bare Cu(111) versus amorphous HfO2 with 6.7 OH per nm², initial uptake of (cyclopentadienyl)trimethoxohafnium after the inhibitor bis(dimethylamino)dimethylsilane (100 Pa; a layer with a one-molecule gap in each cell wherever it stays), precursor at 10 Pa | transition-state theory on optB88-vdW//r2SCAN+rVV10 (no better than guessing on published processes) (remark: r2SCAN+rVV10 missed its lab check on sticking probabilities; first steps on ideal surfaces, not a film's selectivity; one patch of a glass that a learned potential made; the limits are for a further step that takes 1 s or no time; this approach missed its lab check on selectivity; uptake on HfO2 may be too high) | lower limit of log10 of the uptake rate on Cu(111) over that on HfO2 (150 °C): -6.0 | lower limit of log10 of the uptake rate on Cu(111) over that on HfO2 (250 °C): -8.6 | lower limit of log10 of the uptake rate on Cu(111) over that on HfO2 (350 °C): -10.5 | upper limit of log10 of the uptake rate on Cu(111) over that on HfO2 (150 °C): -4.4 | upper limit of log10 of the uptake rate on Cu(111) over that on HfO2 (250 °C): -5.1 | upper limit of log10 of the uptake rate on Cu(111) over that on HfO2 (350 °C): -5.5